First-principles data

Calculations on the reaction Hf(hfac)3* + F* → Hf vacancy + HfF(hfac)3(g) at a top Hf atom (originally bonded to 6 F; already out on the surface, 6.3 Å from its lattice site) on fluorinated m-HfO₂(-111) with 18.3 F/nm² (in a rebuilt form of the surface, 1.31 nm² cell) with rev-vdW-DF2//r²SCAN+rVV10 (remark: not checked against measurements; crowded by its periodic images; the surface has many rebuilt forms, and lower ones may exist; the surface is metastable, as it has a lower form) yield a desorption energy of the etch product of 2.05 eV.